formula; symmetry; theory; result
CsLa2ZnTe4I; I4/mcm; r²SCAN; "crystallographic density Dx 5.73 g/cc; formation energy ΔEcp relative to the most competing phases 83 meV/atom; cohesive energy Ec 3.75 eV atom⁻¹"
FeCo₂Si₆; P-3m1; r²SCAN; "crystallographic density Dx 5.01 g/cc; formation energy ΔEcp relative to the most competing phases 70 meV/atom; cohesive energy Ec 4.97 eV atom⁻¹; density of states at the Fermi level 0.47 per eV per atom"